## trigonal GaMgAgF6 in #163
r²SCAN with HSE06 band edges results
remark: only lower bounds
n-type pinning energy below the conduction band minimum: 1.99 eV

## rhombohedral ScBi3O6 in #148
r²SCAN with HSE06 band edges results
n-type pinning energy below the conduction band minimum: 1.37 eV

## monoclinic V2O9Se2 in #14
r²SCAN+rVV10 with HSE06 band edges results
remark: only lower bounds
n-type pinning energy below the conduction band minimum: -0.33 eV

## orthorhombic Nb2O14S3 in #33
r²SCAN with HSE06 band edges results
remark: only lower bounds
n-type pinning energy below the conduction band minimum: 0.37 eV

## hexagonal Tb3WO9B in #173
r²SCAN with HSE06 band edges results
remark: only lower bounds
n-type pinning energy below the conduction band minimum: 0.11 eV

## tetragonal CuBaSeF in #129
r²SCAN with HSE06 band edges results
n-type pinning energy below the conduction band minimum: 1.83 eV

## orthorhombic TaI2Cl2 in #71
r²SCAN+rVV10 with HSE06 band edges results
n-type pinning energy below the conduction band minimum: -0.19 eV

## monoclinic In3BiS4 in #9
r²SCAN+rVV10 with HSE06 band edges results
n-type pinning energy below the conduction band minimum: -0.41 eV